Simulation summary

1. film of Mo₂C on diamond (001): r²SCAN interfacial energy γ 4.56 J/m²
2. ScPdSb (110) covered by Nb₂GaC (101̄0): r²SCAN+rVV10 with HSE06 band edges (remark: this method failed a lab check: a barrier's change between two metals on one substrate) n-type Schottky barrier height 0.54 eV, p-type Schottky barrier height -0.14 eV